{"formula": "InGaZnO4 (amorphous, low density, 5.24 g/cm³)", "case": "O atom (bonded to 2 In, 1 Ga and 1 Zn at 1.93 to 2.39 Å), defect-free, quenched sample 7", "xc": "r2SCAN", "remark": "such values missed their lab check; a learned potential made the glass", "nuclear quadrupole coupling constant C_Q of ¹⁷O [MHz]": 2.39, "electric field gradient asymmetry parameter": 0.56}